DFT results

DFT-r2SCAN gives WC (tungsten monocarbide) (space group P-6m2) (WC-type structure, in biaxial tension in (10-10), equal strains in the plane, free along its normal) (remark: past the first instability in r2SCAN) a bond distance r_W–C (bond with the largest elongation, ε_biaxial = 12%) of 2.419 Å, a bond distance r_W–C (bond with the largest elongation, ε_biaxial = 14%) of 2.462 Å, a bond distance r_W–C (bond with the largest elongation, ε_biaxial = 16%) of 2.511 Å, a bond distance r_W–C (bond with the largest elongation, ε_biaxial = 17%) of 2.535 Å and a bond distance r_W–C (bond with the largest elongation, ε_biaxial = 18%) of 2.566 Å.